First-principles data

At the r2SCAN+rVV10 with HSE06 band edges level, a vacancy on the strontium sublattice (V_Sr) in Sr3ScP3 in P2_1/c, monoclinic (site 4e at 0.31 0.74 0.79, in the growth that favours it most) (remark: further charges may be stable) shows a defect formation energy at the valence band maximum (q = +3) of 1.93 eV, a defect formation energy at the valence band maximum (q = +2) of 2.27 eV, a defect formation energy at the valence band maximum (q = +1) of 3.46 eV, a defect formation energy at the valence band maximum (q = 0) of 4.23 eV, a defect formation energy at the valence band maximum (q = -1) of 4.34 eV and a defect formation energy at the valence band maximum (q = -2) of 5.07 eV.
According to DFT (r2SCAN), the (010) surface plane of AgCu2PS4 in Pmn2_1, orthorhombic (top layer 2 S, then 2 Cu, from the bulk band edges) has an ionization potential of 5.28 eV.
At the DFT (r2SCAN) level, the (01-12) surface plane of CaZn(CO3)2 in R-3, rhombohedral (top layer a half layer of O, then C, O, a half layer of O and CaZn, from the bulk band edges) shows an electron affinity of 2.62 eV.
According to r2SCAN+rVV10, Ag and Mg on each other's sites in Ag2MgSiTe4 in I-42m (charge: 0) has a defect formation energy E_form of a closely spaced antisite pair of 0.10 eV.
According to hybrid DFT (HSE06), a hydrogen interstitial (H_i) in emplectite (BiCuS2) has a trap level Et − Ev (+1/−1) of 0.81 eV and a trap depth Ec − Et (+1/−1) of 0.49 eV.
At the hybrid DFT (HSE06) level, InGaS3 in Cmc2_1, orthorhombic shows a calculated single-layer band gap of 3.15 eV.
According to hybrid DFT (HSE06), the (331) surface plane of cubic dimagnesium germanide (top layer Mg, then Ge, from the bulk band edges) has an ionization potential of 3.86 eV.
At the DFT (r2SCAN) level, the (001) surface of YHfAu4 in P4/mmm (ending in half a plane of Au over Au and Hf) shows an E_vac − EF of 4.53 eV.